First-principles data

La2ScAlO6 (Cm) by PBEsol → mean electronic relative permittivity 3.955, long-wavelength refractive index (mean over directions) 1.989
Sn2GeSiO8 (No. 5) by PBEsol → mean electronic relative permittivity 3.092, long-wavelength refractive index (mean over directions) 1.758
CsKCl2 (No. 123) by PBE → mean electronic relative permittivity 2.327, long-wavelength refractive index (mean over directions) 1.525, birefringence (extraordinary less ordinary index) -0.003
ZnSiN2 (No. 160) by PBEsol (remark: doubtful) → mean electronic relative permittivity 6.144